Computed values

| crystal | case | functional | remark | removal energy (at the easiest site found, with any ligands taken from the surface) [eV] |
|---|---|---|---|---|
| Si(100)-(2×1) passivated with one H per dimer atom, in which 1.7 H/nm² have been swapped for Cl | removal of one surface atom as SiCl2(g), 1.18 nm² cell | rev-vdW-DF2//r2SCAN+rVV10 | not checked against measurements; an upper bound | 5.02 |